First-principles data

ordered CuGa0.5Al0.5 (No. 59) by DFT (r2SCAN) -> Fermi-level density of states 0.16 per eV per atom
Bi2ZnS4 (No. 12) by DFT (r2SCAN) -> n(Bi 6s) per atom summed over filled states 1.9, Bi 6s-band center vs. VBM (occupied states) -9.99 eV, n(Bi 6p) per atom summed over filled states 2.2, n(Zn 3d) per atom summed over filled states 10, Zn 3d-band center vs. VBM (occupied states) -6.32 eV, n(S 3p) per atom summed over filled states 4.8